Formula, System, Theory, Remark, Result
Mg-doped polar orthorhombic HfO₂ (Pca2₁) with Mg on 9.38% of cation sites and charge-compensating vacancies on 4.69% of O sites, "no applied stress, random alloy modelled by one Hf₂₉Mg₃O₆₁ SQS, single-domain, axis convention: 1 the longest axis, 3 parallel to P on the fluorite-referenced branch", r2SCAN+rVV10, not checked against measurements, elastic stiffness constant C11 342 GPa; elastic stiffness constant C22 381 GPa; elastic stiffness constant C33 381 GPa; elastic stiffness constant C23 125 GPa; elastic stiffness constant C13 108 GPa; elastic stiffness constant C12 138 GPa
Sc-doped wurtzite GaN with Sc on 25% of cation sites, "(0001)-oriented film at -3% biaxial strain, single Ga₃₆Sc₁₂N₄₈ special quasirandom structure, monodomain", LDA, not checked against measurements, elastic stiffness constant C11 331 GPa; elastic stiffness constant C12 174 GPa; elastic stiffness constant C13 139 GPa; elastic stiffness constant C33 345 GPa; elastic stiffness constant C44 64 GPa
Y-doped wurtzite GaN with Y on 25% of cation sites, "zero stress, single Ga₃₆Y₁₂N₄₈ SQS, monodomain state", LDA, not checked against measurements, elastic stiffness constant C11 263 GPa; elastic stiffness constant C12 135 GPa; elastic stiffness constant C13 120 GPa; elastic stiffness constant C33 247 GPa; elastic stiffness constant C44 69 GPa
"AlN (wurtzite), Zn content 16.7% and Hf content 16.7% of cation sites", "(0001)-oriented film at -3% biaxial strain, single Al₃₂Zn₈Hf₈N₄₈ special quasirandom structure, monodomain", r2SCAN, not checked against measurements, elastic stiffness constant C11 351 GPa; elastic stiffness constant C12 167 GPa; elastic stiffness constant C13 127 GPa; elastic stiffness constant C33 336 GPa; elastic stiffness constant C44 78 GPa